First-principles data

At the r2SCAN level, AuZnGa<sub>4</sub> [P222, no. 16] shows an electrons per atom (filled shells, Ga 4p) of 2.1 and a band centre from the Fermi level (filled shells, Ga 4p) of -4.16 eV. At the r2SCAN level, MnAl<sub>2</sub> [C2/c, no. 15] shows an electrons per atom (filled shells, Mn 3d) of 5.9, a band centre from the Fermi level (filled shells, Mn 3d) of -2.21 eV, an electrons per atom (filled shells, Al 3p) of 2.3 and a band centre from the Fermi level (filled shells, Al 3p) of -3.99 eV. At the r2SCAN level, YTaSi [P4/nmm, no. 129] shows an electrons per atom (filled shells, Y 4d) of 2.1, a band centre from the Fermi level (filled shells, Y 4d) of -1.89 eV, an electrons per atom (filled shells, Ta 5d) of 4.1, a band centre from the Fermi level (filled shells, Ta 5d) of -2.04 eV, an electrons per atom (filled shells, Si 3p) of 3.1 and a band centre from the Fermi level (filled shells, Si 3p) of -2.67 eV. According to r2SCAN, La3Ge5 [Cmcm] has an electrons per atom (filled shells, Ge 4p) of 2.6 and a band centre from the Fermi level (filled shells, Ge 4p) of -3.07 eV. According to r2SCAN, WRh<sub>3</sub> [Pmmn, no. 59] has an electrons per atom (filled shells, W 5d) of 4.7, a band centre from the Fermi level (filled shells, W 5d) of -3.35 eV, an electrons per atom (filled shells, Rh 4d) of 8.2 and a band centre from the Fermi level (filled shells, Rh 4d) of -3.30 eV. According to r2SCAN, ordered Ti<sub>2</sub>Ga<sub>0.5</sub>Al<sub>2.5</sub> [P4/m, no. 83] has an electrons per atom (filled shells, Ti 3d) of 3.0, a band centre from the Fermi level (filled shells, Ti 3d) of -1.49 eV, an electrons per atom (filled shells, Ga 4s) of 1.1, a band centre from the Fermi level (filled shells, Ga 4s) of -6.98 eV, an electrons per atom (filled shells, Ga 4p) of 2.5 and a band centre from the Fermi level (filled shells, Ga 4p) of -3.13 eV. According to r2SCAN, Sc<sub>4</sub>GaN<sub>2</sub>S [P-6m2, no. 187] has an electrons per atom (filled shells, Sc 3d) of 1.6, a band centre from the Fermi level (filled shells, Sc 3d) of -2.91 eV, an electrons per atom (filled shells, Ga 4s) of 1.3, a band centre from the Fermi level (filled shells, Ga 4s) of -5.67 eV, an electrons per atom (filled shells, Ga 4p) of 2.3 and a band centre from the Fermi level (filled shells, Ga 4p) of -1.77 eV. According to r2SCAN+U, MgMnGa<sub>2</sub>O<sub>6</sub> [R3, no. 146] has an electrons per atom (filled shells, Mn 3d) of 4.8, a band centre from the valence band top (filled shells, Mn 3d) of -3.43 eV, an electrons per atom (filled shells, Ga 4s) of 0.5, a band centre from the valence band top (filled shells, Ga 4s) of -5.46 eV, an electrons per atom (filled shells, Ga 4p) of 0.7 and a band centre from the valence band top (filled shells, Ga 4p) of -3.51 eV. According to r2SCAN, Na<sub>2</sub>Sc<sub>2</sub>Bi<sub>2</sub>O [I4/mmm, no. 139] has an electrons per atom (filled shells, Sc 3d) of 1.6, a band centre from the Fermi level (filled shells, Sc 3d) of -2.56 eV, an electrons per atom (filled shells, Bi 6s) of 1.7, a band centre from the Fermi level (filled shells, Bi 6s) of -10.48 eV, an electrons per atom (filled shells, Bi 6p) of 4.2 and a band centre from the Fermi level (filled shells, Bi 6p) of -1.81 eV. At the r2SCAN level, La2RuPd3As4 [P-4m2] shows an electrons per atom (filled shells, La 5d) of 2.1, a band centre from the Fermi level (filled shells, La 5d) of -2.80 eV, an electrons per atom (filled shells, La 4f) of 0.2, a band centre from the Fermi level (filled shells, La 4f) of -1.99 eV, an electrons per atom (filled shells, Ru 4d) of 7.4 and a band centre from the Fermi level (filled shells, Ru 4d) of -2.21 eV. According to r2SCAN, CaLaAgAl [F-43m, no. 216] has an electrons per atom (filled shells, Al 3p) of 2.6 and a band centre from the Fermi level (filled shells, Al 3p) of -1.13 eV. According to r2SCAN+U, ZnTiSn(PO<sub>4</sub>)<sub>3</sub> [R3c, no. 161] has an electrons per atom (filled shells, Zn 3d) of 10, a band centre from the valence band top (filled shells, Zn 3d) of -7.26 eV, an electrons per atom (filled shells, Ti 3d) of 2.1, a band centre from the valence band top (filled shells, Ti 3d) of -3.50 eV, an electrons per atom (filled shells, Sn 5s) of 0.6 and a band centre from the valence band top (filled shells, Sn 5s) of -11.16 eV. According to r2SCAN, Zr<sub>4</sub>NbZn<sub>5</sub> [P4/mmm, no. 123] has an electrons per atom (filled shells, Zr 4d) of 3.5, a band centre from the Fermi level (filled shells, Zr 4d) of -1.77 eV, an electrons per atom (filled shells, Nb 4d) of 4.8, a band centre from the Fermi level (filled shells, Nb 4d) of -1.92 eV, an electrons per atom (filled shells, Zn 3d) of 9.9 and a band centre from the Fermi level (filled shells, Zn 3d) of -7.33 eV. At the r2SCAN level, Sr<sub>3</sub>Zn<sub>2</sub>In [Cmmm, no. 65] shows an electrons per atom (filled shells, Zn 3d) of 10, a band centre from the Fermi level (filled shells, Zn 3d) of -7.19 eV, an electrons per atom (filled shells, In 5s) of 1.7, a band centre from the Fermi level (filled shells, In 5s) of -5.11 eV, an electrons per atom (filled shells, In 5p) of 3.2 and a band centre from the Fermi level (filled shells, In 5p) of -1.10 eV. At the r2SCAN level, lead(II) arsenite [P2<sub>1</sub>/c, no. 14] shows an electrons per atom (filled shells, Pb 6s) of 1.8, a band centre from the valence band top (filled shells, Pb 6s) of -5.68 eV, an electrons per atom (filled shells, Pb 6p) of 1.0, a band centre from the valence band top (filled shells, Pb 6p) of -3.05 eV, an electrons per atom (filled shells, As 4s) of 1.3 and a band centre from the valence band top (filled shells, As 4s) of -7.26 eV. According to r2SCAN, Sr<sub>2</sub>BiGaO<sub>6</sub> [P2<sub>1</sub>/c, no. 14] has an electrons per atom (filled shells, Ga 4p) of 0.7, a band centre from the valence band top (filled shells, Ga 4p) of -3.36 eV, an electrons per atom (filled shells, O 2p) of 5.1 and a band centre from the valence band top (filled shells, O 2p) of -1.62 eV. According to r2SCAN, BaPdGe<sub>3</sub> [Cmcm, no. 63] has an electrons per atom (filled shells, Ba 5p) of 5.9, a band centre from the Fermi level (filled shells, Ba 5p) of -13.56 eV, an electrons per atom (filled shells, Pd 4d) of 9.3, a band centre from the Fermi level (filled shells, Pd 4d) of -3.58 eV, an electrons per atom (filled shells, Ge 4s) of 1.6 and a band centre from the Fermi level (filled shells, Ge 4s) of -8.32 eV. At the r2SCAN level, FeRhAl<sub>2</sub> [I4/mmm, no. 139] shows an electrons per atom (filled shells, Fe 3d) of 6.9, a band centre from the Fermi level (filled shells, Fe 3d) of -2.33 eV, an electrons per atom (filled shells, Rh 4d) of 8.5, a band centre from the Fermi level (filled shells, Rh 4d) of -3.39 eV, an electrons per atom (filled shells, Al 3p) of 2.2 and a band centre from the Fermi level (filled shells, Al 3p) of -4.32 eV. At the r2SCAN level, ruthenium monoboride [P6<sub>3</sub>/mmc, no. 194] shows an electrons per atom (filled shells, Ru 4d) of 7.1, a band centre from the Fermi level (filled shells, Ru 4d) of -3.65 eV, an electrons per atom (filled shells, B 2p) of 2.2 and a band centre from the Fermi level (filled shells, B 2p) of -4.40 eV. According to r2SCAN, TlAgMoO5 [C2/c] has an electrons per atom (filled shells, Mo 4d) of 3.4, a band centre from the valence band top (filled shells, Mo 4d) of -4.86 eV, an electrons per atom (filled shells, O 2p) of 4.8 and a band centre from the valence band top (filled shells, O 2p) of -3.16 eV. At the r2SCAN level, VPt<sub>12</sub>In<sub>3</sub> [P4/mmm, no. 123] shows an electrons per atom (filled shells, V 3d) of 3.7, a band centre from the Fermi level (filled shells, V 3d) of -2.30 eV, an electrons per atom (filled shells, Pt 5d) of 9.0, a band centre from the Fermi level (filled shells, Pt 5d) of -3.33 eV, an electrons per atom (filled shells, In 5s) of 1.2 and a band centre from the Fermi level (filled shells, In 5s) of -6.37 eV. At the r2SCAN+rVV10 level, HgMnAl<sub>4</sub>Se<sub>8</sub> [P-4, no. 81] shows an electrons per atom (filled shells, Hg 5d) of 10, a band centre from the valence band top (filled shells, Hg 5d) of -6.29 eV, an electrons per atom (filled shells, Mn 3d) of 5.3, a band centre from the valence band top (filled shells, Mn 3d) of -2.47 eV, an electrons per atom (filled shells, Al 3p) of 1.7 and an electrons per atom (filled shells, Se 4p) of 4.7. At the r2SCAN level, VZnAl<sub>2</sub> [I-4m2, no. 119] shows an electrons per atom (filled shells, V 3d) of 4.2, a band centre from the Fermi level (filled shells, V 3d) of -1.40 eV, an electrons per atom (filled shells, Zn 3d) of 9.9, a band centre from the Fermi level (filled shells, Zn 3d) of -7.54 eV, an electrons per atom (filled shells, Al 3p) of 2.6 and a band centre from the Fermi level (filled shells, Al 3p) of -3.73 eV. At the r2SCAN+rVV10 level, C<sub>18</sub>H<sub>42</sub>B<sub>20</sub> [P-1, no. 2] shows an electrons per atom (filled shells, C 2p) of 3.2, a band centre from the valence band top (filled shells, C 2p) of -4.30 eV, an electrons per atom (filled shells, H 1s) of 0.8, a band centre from the valence band top (filled shells, H 1s) of -3.63 eV, an electrons per atom (filled shells, B 2p) of 2.3 and a band centre from the valence band top (filled shells, B 2p) of -4.01 eV.